First-principles data

compound & space group & case & theory & remark & work function Φ [eV] \\
\hline
AgAl$_{3}$ & C2/m, monoclinic & (001) surface plane, 4.8 Å slab & PBEsol & - & 4.3 \\
W2MoSi6 & C222 & (001) surface, 19.9 Å film & PBE & - & 4.2 \\
NiAs-type IrSn & P63/mmc & (10-10) surface, 6.9 Å film & PBEsol & - & 4.5 \\
FeSi-type AuBe & - & (001) surface plane, 9.3 Å slab & PBEsol & - & 4.8 \\
FeB-type titanium monosilicide & - & (100) surface plane, 16.3 Å slab & RPBE & - & 2.8 \\
BaAl$_{4}$ & I4/mmm, tetragonal & (100) surface plane, 6.8 Å slab & r²SCAN & - & 3.7 \\
Cd$_{2}$NF & R$\bar{3}$m, rhombohedral & (11$\bar{2}$0) surface plane, 5.2 Å slab & PBEsol & - & 4.7 \\
CuZnAsBr & R3m & sheet, 4 layers & r²SCAN & doubtful & 5.2 \\